When the (110) surface of MgY2Ag (P4/mmm) (7.8 Å film) is calculated with GGA-PBEsol, the surface energy σ is 1.11 J/m2.
When the (110) surface of Nb3Ag2 (I4/mmm) (7.1 Å film) is calculated with HISS (remark: doubtful: it includes the strain energy of another functional's geometry), the surface energy σ is 1.88 J/m2.
When the (100) facet of orthorhombic MgBa2As2 (Cmc21, orthorhombic) (9.1 Å thick) is calculated with MACE-MPA-0 (machine-learned potential), the surface energy σ is 0.70 J/m2.
When the (010) facet of monoclinic Ir2Ca3Ge4 (C2/m, monoclinic) (8.6 Å thick) is calculated with GGA-PBEsol, the surface energy σ is 1.11 J/m2.
When the (11-20) facet of rhombohedral InAuPd2Sc4 (R-3m, rhombohedral) (7.1 Å thick) is calculated with r²SCAN, the surface energy σ is 1.19 J/m2.
When the (010) facet of orthorhombic Cu2NiSc3 (Cmmm, orthorhombic) (13.4 Å thick) is calculated with GGA-PBEsol, the surface energy σ is 1.42 J/m2.
We ran PET-OMAD-S (machine-learned potential) on the (100) facet of tetragonal Al2SrTe4 (I422, tetragonal) (8.2 Å thick) and found that its surface energy σ is 0.18 J/m2.
We ran HSE on the (100) facet of tetragonal InLa4Te3 (I4/mmm, tetragonal) (6.4 Å thick) (remark: doubtful: it includes the strain energy of another functional's geometry) and found that its surface energy σ is 0.50 J/m2.